Computed values

Crystal  System  Method  Remark  ²⁹Si isotropic hyperfine coupling constant [MHz]  Silicon-29 dipolar hyperfine coupling constant (A∥ − A_iso)/2 [MHz]
zinc-blende SiC  substitutional Cu on the Si site (CuSi), 3C polytype, charge -1, spin 1, about C3v symmetry, nucleus: Si with 4 C at 1.82 to 1.90 Å, 3.03 Å from the atom with the most spin, mean of 3 alike  r2SCAN on HSE06 geometries  the isotropic part lacks core polarization  -5.39  -0.73